First-principles data

r2SCAN meta-GGA predicts that Sc3SbO7 [C2221] has a hole effective mass along a of 0.88 m_0, a m*h,∥c of 2.4 m_0 and a m*h,b of 3.3 m_0.